HfO2:Sr (3.12 cat%) in the monoclinic P21/c phase with compensating V_O on 1.56% of sites (σ = 0, single SQS configuration, Hf31SrO63) was studied in r2SCAN+rVV10, where its effective coordination number around Sr equals 5.6, its average first-shell bond length of Sr equals 2.388 Å, its effective coordination number around Hf equals 6.6, its average first-shell bond length of Hf equals 2.123 Å, its effective coordination number around O equals 3.4 and its average first-shell bond length of O equals 2.127 Å. the polar Pca2₁ phase of HfO2 with 3.12 cat.% Sr and compensating vacancies on 1.56% of O sites (Hf31SrO63 SQS supercell, one configuration, matched to the polar phase's (001) plane at -2% biaxial strain, own lowest-energy orientation) was studied in r2SCAN+rVV10, where its effective coordination number around Sr equals 6.2, its average first-shell bond length of Sr equals 2.434 Å, its effective coordination number around Hf equals 6.6, its average first-shell bond length of Hf equals 2.126 Å, its effective coordination number around O equals 3.4 and its average first-shell bond length of O equals 2.127 Å. Within r2SCAN+rVV10, Hf0.5Zr0.5O2:Sr (3.12 cat%) in the monoclinic P21/c phase with compensating V_O on 1.56% of sites (Zr16Hf15SrO63 SQS supercell, one configuration, matched to the polar phase's (001) plane at -2% biaxial strain, own lowest-energy orientation) is found to have an effective coordination number around Sr of 5.5, an average first-shell bond length of Sr of 2.385 Å, an effective coordination number around Hf of 6.6, an average first-shell bond length of Hf of 2.106 Å, an effective coordination number around Zr of 6.5 and an average first-shell bond length of Zr of 2.120 Å. the polar Pca2₁ phase of ZrO2 with 3.12 cat.% Sr and compensating vacancies on 1.56% of O sites (Zr31SrO63 SQS supercell, one configuration, matched to the polar phase's (111) plane at -2% biaxial strain, own lowest-energy orientation) was studied in r2SCAN+rVV10, where its effective coordination number around Sr equals 6.3, its average first-shell bond length of Sr equals 2.429 Å, its effective coordination number around Zr equals 6.7, its average first-shell bond length of Zr equals 2.130 Å, its effective coordination number around O equals 3.4 and its average first-shell bond length of O equals 2.131 Å. Within r2SCAN+rVV10, Sr-site-substituted SrTiO3 in the perovskite structure (3 Ba per 4 f.u.) (lowest arrangement found, (111) film at -2% biaxial strain, space group Pm) (remark: not checked against measurements; for one orientation of the dopants) is found to have an effective number of nearest neighbors around Sr of 11.8, a maximum atomic displacement of Sr relative to its ideal position of 0.10 Å, an average bond length dav of Ti of 1.952 Å, a length of the shortest bond to any titanium atom of 1.879 Å, an effective number of nearest neighbors around Ti of 5.7 and a maximum atomic displacement of Ti relative to its ideal position of 0.13 Å. Within r2SCAN+rVV10, Sr-site-substituted SrTiO3 in the perovskite structure (1 Ba per 4 f.u.) ((001) film at +3% biaxial strain, space group Pmm2) (remark: not checked against measurements; for one orientation of the dopants; its symmetry isn't settled) is found to have an effective number of nearest neighbors around Sr of 11.4, a maximum atomic displacement of Sr relative to its ideal position of 0.19 Å, an average bond length dav of Ti of 1.929 Å, a length of the shortest bond to any titanium atom of 1.853 Å, an effective number of nearest neighbors around Ti of 5 and a maximum atomic displacement of Ti relative to its ideal position of 0.22 Å. monoclinic (P21/c) ZrO2 with Sr on 6.25% of the cation sites and compensating vacancies on 3.12% of the O sites (clamped to the polar phase's (001) plane at +2% biaxial strain, in its own lowest orientation, one quasi-random Zr30Sr2O62 cell) was studied in r2SCAN+rVV10 (remark: the monoclinic phase is strongly distorted), where its effective coordination number around Sr equals 5.7, its average first-shell bond length of Sr equals 2.398 Å, its effective coordination number around Zr equals 6.4, its average first-shell bond length of Zr equals 2.135 Å, its effective coordination number around O equals 3.3 and its average first-shell bond length of O equals 2.142 Å.